Simulation summary

Calculations on PdCrTe4 (P2/m) with r2SCAN+rVV10 yield a DOS at the Fermi level (SOC included) of 0.28 per eV per atom.
Calculations on PaSiBr (R3̄m) with r2SCAN+rVV10 yield a DOS at the Fermi level (SOC included) of 0.88 per eV per atom.
Calculations on AlPtBa (P4/nmm) with r2SCAN+rVV10 yield a DOS at the Fermi level (SOC included) of 0.62 per eV per atom.
With r2SCAN+rVV10, we obtain for PtTeSe₄ (C2/m) a DOS at the Fermi level (SOC included) of 0.09 per eV per atom.
With DFT (r2SCAN), we obtain for PtY₂S (Cmcm) a DOS at the Fermi level (SOC included) of 0.43 per eV per atom and a cohesive energy Ec including the spin-orbit interaction of 5.85 eV per atom.
Calculations on Sn₄AuNi₃Ce₂ (P4̄m2) with DFT (r2SCAN) yield a DOS at the Fermi level (SOC included) of 0.56 per eV per atom.
With r2SCAN+rVV10, we obtain for AuIrSr₆ (C2/m) a DOS at the Fermi level (SOC included) of 0.67 per eV per atom.
With DFT (r2SCAN), we obtain for Sn₄Rh (P3₁21) a DOS at the Fermi level (SOC included) of 0.35 per eV per atom.